MgMn5Se6 (P-62m) / LDA / density of states within about 0.4 eV of the Fermi level: 0.591 states/eV per atom / spin polarisation near the Fermi level: -31.71 % / largest spin moment on one atom: 4.215 μB
monoclinic Mg2HfO4(100) surface (C2/m), 21.1 Å film / r²SCAN / surface energy: 0.82 J/m2
orthorhombic WSSe (Pnnm) / PET-OMAD-S+D3(BJ) (machine-learned potential) / volume: 17.7 Å³/atom
In3Al3N2As4 (P3m1), neutral Al vacancy (site 1 of 3), 36-atom cell / r²SCAN / mean outward shift of the defect site's first shell of neighbours: -0.264 Å / largest shift of a host atom: 0.268 Å